First-principles data

Formula	Space group	Case	Theory	Remark	Result
diffusion of the pair of substitutional Al and a vacancy on Si sites in bulk fluorite CoSi2	-	-	r2SCAN	not checked against measurements	Em 2.02 eV
wurtzite BeO	P63mc	Hf migration by the interstitial mechanism, path: the lowest for long-range travel within one plane, charge +4	PBEsol	not checked against measurements	migration energy 2.01 eV
IrO2	P42/mnm	In migration by the vacancy mechanism, on Ir's site, paired with a vacancy of Ir	r2SCAN	not checked against measurements; activation energies built on it missed their lab check	Em along [1-10] 4.83 eV; upper-bound migration barrier for diffusion in the (001) plane 4.91 eV; upper limit on the migration energy for diffusion in all three dimensions 5.09 eV; highest transition-state energy among the impurity hops, referenced to the ground-state impurity–vacancy complex 2.70 eV
Ta2AlC	P6_3/mmc	interstitial Ag diffusion	optB86b-vdW on r²SCAN geometries	not checked against measurements	Em in the (001) plane 0.32 eV; dissolution energy of Ag at the rate-limiting saddle point (reference: bulk silver) 2.48 eV
ZrC	Fm-3m	Nb migration by the interstitial mechanism	optB86b-vdW on r²SCAN geometries	not checked against measurements	activation energy for migration in three dimensions 1.33 eV; dissolution energy of Nb at the rate-limiting saddle point (reference: bulk niobium) 9.85 eV
C-type yttrium(III) oxide	-	interstitial Ti diffusion, path: the lowest for long-range travel, charge +4	PBEsol	depends on the cell's size; not checked against measurements	migration energy 1.86 eV; activation volume for migration (positive when the barrier increases with pressure) -0.6 Å3; biaxial strain sensitivity of the activation energy for migration, (001) plane, tension positive, signed minimum over orientations -176 meV/%; maximum ∂Em/∂ε_biax over orientations, (001) plane, tensile strain positive 126 meV/%; minimum strain derivative of the migration barrier over orientations, uniaxial stress along [110] (tensile strain positive) -159 meV/%; max. dE_m/dε over orientations (uniaxial stress ∥ [110], tensile ε > 0) 140 meV/%
diffusion of the interstitial C along the coincidence interface of C54 TiSi2(001) with N-terminated wurtzite AlN(000-1)	-	lattice-matched with 4:9 surface cells at a relative rotation of 0.1°, AlN lattice strained 2.5% and 1.9%, lattice parameters ordered a < b < c	PBEsol	the same calculation in r2SCAN missed its lab check; an idealized interface	activation energy for migration along [110] 1.90 eV; in-plane hopping barrier perpendicular to [110] 2.17 eV; lowest activation energy for migration along the boundary minus that in the bulk 0.95 eV; migration barrier in the easiest direction minus the bulk's, plus the segregation energy -1.21 eV
ruthenium monoaluminide (RuAl)	Pm-3m	Cr diffusion by exchange with a vacancy, on the Al sublattice, in a pair with one Al vacancy	r2SCAN	not checked against measurements; activation energies built on it missed their lab check	activation energy for migration in three dimensions 3.70 eV; highest transition-state energy among the impurity hops, referenced to the ground-state impurity–vacancy complex 3.70 eV
zircon-type ZrSiO4	-	interstitial K diffusion, path: the lowest for long-range travel along one line, charge +1	HSE06	not checked against measurements	migration energy 0.03 eV; activation volume for migration (positive when the barrier increases with pressure) 0.7 Å3; strain derivative of the migration barrier for biaxial strain in the (001) plane (tensile positive) -19 meV/%; strain sensitivity of the diffusion (migration) barrier, ∂Em/∂ε, uniaxial stress along [100], tension positive -9 meV/%
HfC	Fm-3m	Ta migration by the interstitial mechanism	PBEsol on r²SCAN geometries	not checked against measurements	activation energy for migration in three dimensions 1.55 eV; dissolution energy of Ta at the rate-limiting saddle point (reference: bulk tantalum) 11.53 eV
Si_ad on Si-terminated C49-ZrSi2(110)	-	lowest-energy surface reconstruction found within the (1×1) cell	RPBE	the same calculation in r2SCAN missed its lab check on pure metals' adatoms; its lowest form is Si vacancy plus 2 × Si adatom; may not be converged with the cell's size; a lower path may exist; this form of the face wouldn't be stable in equilibrium	Em (∥ [001]) 0.99 eV; transition-state energy relative to the unreconstructed defect for migration along [001] 0.48 eV
HfB2	P6/mmm	Sn migration by the vacancy mechanism, on Hf's site, paired with a vacancy of Hf	r2SCAN	not checked against measurements; an upper bound; activation energies built on it missed their lab check	Em in the (001) plane 5.63 eV; upper limit on the migration energy for diffusion in all three dimensions 9.28 eV; highest transition-state energy among the impurity hops, referenced to the ground-state impurity–vacancy complex 0.68 eV
diffusion of the interstitial N along the coincidence interface of tetragonal MoSi2(110) with two sheets of graphene	-	matched at 4:13 surface cells, rotated by 13.9°, graphene strained by 2.1% and 1.8%	RPBE+D4	the same calculation in r2SCAN missed its lab check; an idealized interface	activation energy for migration along [-111] 1.46 eV; in-plane hopping barrier perpendicular to [-111] 1.46 eV; lowest activation energy for migration along the boundary minus that in the bulk 0.25 eV; migration barrier in the easiest direction minus the bulk's, plus the segregation energy -3.85 eV
Ti2AlN	P63/mmc	Ge migration by the interstitial mechanism	optB86b-vdW on r²SCAN geometries	not checked against measurements	Em in the (001) plane 0.14 eV; upper limit on the migration energy for diffusion in all three dimensions 6.89 eV; dissolution energy of Ge at the rate-limiting saddle point (reference: bulk germanium) 1.85 eV
Al	Fm-3m	Ga migration by the vacancy mechanism, on Al's site, paired with a vacancy of Al	optB86b-vdW on r²SCAN geometries	not checked against measurements	activation energy for migration in three dimensions 0.57 eV; highest transition-state energy among the impurity hops, referenced to the ground-state impurity–vacancy complex 0.32 eV; Eb(solute–vacancy), with Eb > 0 for attraction 0.07 eV
dititanium nitride (Ti2N)	P4_2/mnm	La diffusion by exchange with a vacancy, on the Ti sublattice, in a pair with one Ti vacancy	PBEsol on r²SCAN geometries	not checked against measurements; activation energies built on it missed their lab check	Em along [001] 3.60 eV; upper limit on the migration energy for diffusion in all three dimensions 4.11 eV; highest transition-state energy among the impurity hops, referenced to the ground-state impurity–vacancy complex 3.60 eV
titanium(III) nitride (TiN)	Fm-3m	interstitial vanadium diffusion	r2SCAN	not checked against measurements	activation energy for migration in three dimensions 0.32 eV; dissolution energy of V at the rate-limiting saddle point (reference: bulk vanadium) 8.42 eV
Si monovacancy on the mixed Mo–Si termination of C11b MoSi2(110)	-	ideal, unreconstructed surface	r2SCAN	this method missed its lab check on pure metals' adatoms; this ideal face wouldn't be stable in equilibrium	Em (∥ [-110]) 0.63 eV; hopping barrier across [-110] 0.71 eV
diffusion of the interstitial B along the (112)[1-10] symmetric tilt grain boundary in C11b WSi2	-	-	r2SCAN	not checked against measurements; a path might leave an antisite behind	activation energy for migration along [1-10] 2.73 eV; activation energy for migration along [11-1] 2.04 eV; lowest activation energy for migration along the boundary minus that in the bulk 0.31 eV; migration barrier in the easiest direction minus the bulk's, plus the segregation energy -1.54 eV
diffusion of the pair of substitutional Ru and a vacancy on Cu sites in bulk θ-CuAl2	-	-	PBEsol	not checked against measurements; a path might leave an antisite behind	Em 1.96 eV
α-aluminium oxide	R-3c	interstitial Pt diffusion, path: the lowest for long-range travel, charge +2	PBEsol	a change of spin could lower the barrier; not checked against measurements	migration energy 2.40 eV
NiSi2	Fm-3m	Cu migration by the vacancy mechanism, on Ni's site, paired with a vacancy of Ni	RPBE on r²SCAN geometries	not checked against measurements; an upper bound; activation energies built on it missed their lab check	activation energy for migration in three dimensions 2.91 eV; highest transition-state energy among the impurity hops, referenced to the ground-state impurity–vacancy complex 2.28 eV
zinc-blende InP	F-43m	Pt migration by the interstitial mechanism, path: the lowest for long-range travel, charge 0	r2SCAN	-	migration energy 0.89 eV
IrAl	Pm-3m	Bi diffusion by exchange with a vacancy, on the Al sublattice, in a pair with one Al vacancy	RPBE on r²SCAN geometries	not checked against measurements; an upper bound; activation energies built on it missed their lab check	activation energy for migration in three dimensions 1.80 eV; highest transition-state energy among the impurity hops, referenced to the ground-state impurity–vacancy complex 0.99 eV
magnesium monoxide (MgO)	Fm-3m	interstitial Be diffusion, path: the lowest for long-range travel, charge +2	PBEsol	not checked against measurements	migration energy 2.15 eV; activation volume for migration (positive when the barrier increases with pressure) 4.9 Å3; biaxial strain sensitivity of the activation energy for migration, (001) plane, tension positive, signed minimum over orientations -244 meV/%; maximum ∂Em/∂ε_biax over orientations, (001) plane, tensile strain positive 23 meV/%; minimum strain derivative of the migration barrier over orientations, uniaxial stress along [110] (tensile strain positive) -185 meV/%; max. dE_m/dε over orientations (uniaxial stress ∥ [110], tensile ε > 0) 11 meV/%
Mo3Al	Pm-3n	Cd diffusion by exchange with a vacancy, on the Mo sublattice, in a pair with one Mo vacancy	r2SCAN	not checked against measurements; an upper bound; activation energies built on it missed their lab check	Em along [010] 4.00 eV; upper limit on the migration energy for diffusion in all three dimensions 4.41 eV; highest transition-state energy among the impurity hops, referenced to the ground-state impurity–vacancy complex 2.59 eV
zinc-blende gallium monophosphide	-	interstitial Sb diffusion, path: the lowest for long-range travel, charge +1	PBEsol	not checked against measurements	migration energy 0.99 eV
ZrB2	P6/mmm	Be migration by the vacancy mechanism, on Zr's site, paired with a vacancy of Zr	RPBE on r²SCAN geometries	not checked against measurements; an upper bound; activation energies built on it missed their lab check	Em in the (001) plane 4.29 eV; highest transition-state energy among the impurity hops, referenced to the ground-state impurity–vacancy complex 0.56 eV
diffusion of the interstitial C along the coincidence interface of NiAl(110) with Si-terminated 3C-SiC(111)	-	10:14 lattice match, 10.9° rotation, strains of 1.4% and -0.6% in SiC	PBEsol	the same calculation in r2SCAN missed its lab check; an idealized interface	activation energy for migration along [001] 2.12 eV; activation energy for migration along [1-10] 1.84 eV; lowest activation energy for migration along the boundary minus that in the bulk 1.42 eV; migration barrier in the easiest direction minus the bulk's, plus the segregation energy -0.62 eV
Ti2AlC	P6_3/mmc	K diffusion by exchange with a vacancy, on the Al sublattice, in a pair with one Al vacancy	RPBE on r²SCAN geometries	not checked against measurements; a structure wasn't relaxed in its final electronic state; activation energies built on it missed their lab check	Em in the (001) plane 0.74 eV; highest transition-state energy among the impurity hops, referenced to the ground-state impurity–vacancy complex 0.22 eV
BN	F-43m	Ni migration by the interstitial mechanism, path: the lowest for long-range travel, charge +2	r2SCAN	not checked against measurements	migration energy 1.32 eV
Ta	Im-3m	Hf migration by the vacancy mechanism, on Ta's site, paired with a vacancy of Ta	optB86b-vdW on r²SCAN geometries	not checked against measurements	activation energy for migration in three dimensions 0.81 eV; highest transition-state energy among the impurity hops, referenced to the ground-state impurity–vacancy complex 0.51 eV; Eb(solute–vacancy), with Eb > 0 for attraction 0.40 eV